compound; symmetry; theory; result
Mg₂ZnCdTe₄; I4̄; PBEsol; "single-crystal elastic constant C13 34.55 GPa; single-crystal elastic constant C33 52.16 GPa; single-crystal elastic constant C44 19.92 GPa; Voigt-Reuss-Hill Poisson ratio ν_VRH 0.341; polycrystalline P-wave velocity 3.538 km s⁻¹; speed of sound (shear waves, polycrystal) 1.737 km s⁻¹"
InAl₄Sb₃As₂; I4̄m2; LDA; "single-crystal elastic constant C13 45.91 GPa; single-crystal elastic constant C33 86.81 GPa; single-crystal elastic constant C44 39.85 GPa; Voigt-Reuss-Hill Poisson ratio ν_VRH 0.279; empirically predicted hardness HV 4.691 GPa; polycrystalline P-wave velocity 4.742 km s⁻¹"
Ba₃CaSe₄; P4/mmm; PBEsol; "single-crystal elastic constant C13 14.51 GPa; single-crystal elastic constant C33 97.53 GPa; single-crystal elastic constant C44 16.60 GPa; Voigt-Reuss-Hill Poisson ratio ν_VRH 0.259; polycrystalline P-wave velocity 3.912 km s⁻¹; speed of sound (shear waves, polycrystal) 2.230 km s⁻¹"
Sc₂N; R3̄m; HSEsol; "single-crystal elastic constant C13 33.06 GPa; single-crystal elastic constant C33 216.5 GPa; single-crystal elastic constant C44 35.67 GPa; Voigt-Reuss-Hill Poisson ratio ν_VRH 0.260; polycrystalline P-wave velocity 7.340 km s⁻¹; speed of sound (shear waves, polycrystal) 4.179 km s⁻¹"
MoAu₂Ag; P4/mmm; PBEsol; "single-crystal elastic constant C13 162.6 GPa; single-crystal elastic constant C33 220.2 GPa; single-crystal elastic constant C44 67.89 GPa; isotropically averaged Drude plasma energy 5.844 eV; ωp (basal plane) 6.427 eV; c-axis Drude plasma frequency 4.454 eV"
ZrSn2S6; R-3; HSE06+D3(BJ); "single-crystal elastic constant C13 15.05 GPa; single-crystal elastic constant C33 41.98 GPa; single-crystal elastic constant C44 12.58 GPa; Voigt-Reuss-Hill Poisson ratio ν_VRH 0.254"
RbBrCl₂; R3̄m; r2SCAN; "single-crystal elastic constant C13 5.38 GPa; single-crystal elastic constant C33 37.93 GPa; single-crystal elastic constant C44 6.12 GPa; Voigt-Reuss-Hill Poisson ratio ν_VRH 0.304; polycrystalline P-wave velocity 2.644 km s⁻¹; speed of sound (shear waves, polycrystal) 1.404 km s⁻¹"
Mg₂AgGaTe₄; I4̄2m; HISS; "single-crystal elastic constant C13 35.63 GPa; single-crystal elastic constant C33 55.09 GPa; single-crystal elastic constant C44 21.39 GPa; Voigt-Reuss-Hill Poisson ratio ν_VRH 0.332; polycrystalline P-wave velocity 3.647 km s⁻¹; speed of sound (shear waves, polycrystal) 1.828 km s⁻¹"
SrCaTi₂N₄; P4mm; vdW-DF2; "single-crystal elastic constant C13 70.38 GPa; single-crystal elastic constant C33 188.3 GPa; single-crystal elastic constant C44 42.71 GPa; Voigt-Reuss-Hill Poisson ratio ν_VRH 0.361"
CaSb₂S₄; R3̄m; rev-vdW-DF2; "single-crystal elastic constant C13 20.82 GPa; single-crystal elastic constant C33 43.39 GPa; single-crystal elastic constant C44 22.59 GPa; Voigt-Reuss-Hill Poisson ratio ν_VRH 0.238"
VPtAl₂; P4/mmm; PBEsol; "single-crystal elastic constant C13 143.2 GPa; single-crystal elastic constant C33 229.2 GPa; single-crystal elastic constant C44 109.6 GPa; isotropically averaged Drude plasma energy 4.307 eV; ωp (basal plane) 4.497 eV; c-axis Drude plasma frequency 3.897 eV"
CsLi₂Sb; R3̄m; PBEsol; "single-crystal elastic constant C13 1.15 GPa; single-crystal elastic constant C33 29.97 GPa; single-crystal elastic constant C44 4.79 GPa; Voigt-Reuss-Hill Poisson ratio ν_VRH 0.213; polycrystalline P-wave velocity 3.055 km s⁻¹; speed of sound (shear waves, polycrystal) 1.844 km s⁻¹"
Rb2ZnGeS4; I-42m; PBEsol; "single-crystal elastic constant C13 8.70 GPa; single-crystal elastic constant C33 104.3 GPa; single-crystal elastic constant C44 11.81 GPa; Voigt-Reuss-Hill Poisson ratio ν_VRH 0.263; polycrystalline P-wave velocity 3.633 km s⁻¹; speed of sound (shear waves, polycrystal) 2.060 km s⁻¹"
Fe₂Pd₃Au; P4/mmm; PBEsol; "single-crystal elastic constant C13 158.9 GPa; single-crystal elastic constant C33 253.5 GPa; single-crystal elastic constant C44 85.63 GPa; largest local magnetic moment (spin contribution) 3.009 μ_B; Voigt-Reuss-Hill Poisson ratio ν_VRH 0.340; polycrystalline P-wave velocity 4.768 km s⁻¹"
BaMg₂AsBi; P3m1; PBEsol; "single-crystal elastic constant C13 24.32 GPa; single-crystal elastic constant C33 73.54 GPa; single-crystal elastic constant C44 32.67 GPa; Voigt-Reuss-Hill Poisson ratio ν_VRH 0.229; polycrystalline P-wave velocity 3.850 km s⁻¹; speed of sound (shear waves, polycrystal) 2.283 km s⁻¹"
Ta3Ni; P4/mmm; HSE06; "single-crystal elastic constant C13 156.2 GPa; single-crystal elastic constant C33 274.1 GPa; single-crystal elastic constant C44 57.30 GPa; Voigt-Reuss-Hill Poisson ratio ν_VRH 0.380; polycrystalline P-wave velocity 4.283 km s⁻¹; speed of sound (shear waves, polycrystal) 1.886 km s⁻¹"
BaInGeH; P3m1; PBEsol; "single-crystal elastic constant C13 22.76 GPa; single-crystal elastic constant C33 49.49 GPa; single-crystal elastic constant C44 36.53 GPa; Voigt-Reuss-Hill Poisson ratio ν_VRH 0.198; polycrystalline P-wave velocity 3.831 km s⁻¹; speed of sound (shear waves, polycrystal) 2.352 km s⁻¹"
LiSrP; P4/nmm; LDA; "single-crystal elastic constant C13 36.18 GPa; single-crystal elastic constant C33 72.83 GPa; single-crystal elastic constant C44 37.59 GPa; Voigt-Reuss-Hill Poisson ratio ν_VRH 0.219; polycrystalline P-wave velocity 5.505 km s⁻¹; speed of sound (shear waves, polycrystal) 3.301 km s⁻¹"
VMnGa; I4mm; LDA; "single-crystal elastic constant C13 161.0 GPa; single-crystal elastic constant C33 309.8 GPa; single-crystal elastic constant C44 100.3 GPa; Voigt-Reuss-Hill Poisson ratio ν_VRH 0.301; polycrystalline P-wave velocity 6.593 km s⁻¹; speed of sound (shear waves, polycrystal) 3.517 km s⁻¹"
Cs₃AgBr₂; I4/mmm; PBEsol; "single-crystal elastic constant C13 2.86 GPa; single-crystal elastic constant C33 25.02 GPa; single-crystal elastic constant C44 2.53 GPa; Voigt-Reuss-Hill Poisson ratio ν_VRH 0.300; polycrystalline P-wave velocity 2.073 km s⁻¹; speed of sound (shear waves, polycrystal) 1.108 km s⁻¹"
ScAuAg; I4mm; HSE12s; "single-crystal elastic constant C13 73.18 GPa; single-crystal elastic constant C33 194.9 GPa; single-crystal elastic constant C44 56.48 GPa; Voigt-Reuss-Hill Poisson ratio ν_VRH 0.302"
TiHf₂O₆; P3̄1m; PBEsol; "single-crystal elastic constant C13 145.0 GPa; single-crystal elastic constant C33 269.5 GPa; single-crystal elastic constant C44 138.7 GPa; Voigt-Reuss-Hill Poisson ratio ν_VRH 0.277; polycrystalline P-wave velocity 6.746 km s⁻¹; speed of sound (shear waves, polycrystal) 3.746 km s⁻¹"
Zr₂CuZn; P4/mmm; PBEsol; "single-crystal elastic constant C13 113.7 GPa; single-crystal elastic constant C33 139.9 GPa; single-crystal elastic constant C44 47.09 GPa; Voigt-Reuss-Hill Poisson ratio ν_VRH 0.387; polycrystalline P-wave velocity 4.664 km s⁻¹; speed of sound (shear waves, polycrystal) 2.006 km s⁻¹"
Nb2RuNi; P4/mmm; PBEsol; "single-crystal elastic constant C13 200.7 GPa; single-crystal elastic constant C33 336.1 GPa; single-crystal elastic constant C44 103.1 GPa; Voigt-Reuss-Hill Poisson ratio ν_VRH 0.364; polycrystalline P-wave velocity 5.729 km s⁻¹; speed of sound (shear waves, polycrystal) 2.646 km s⁻¹"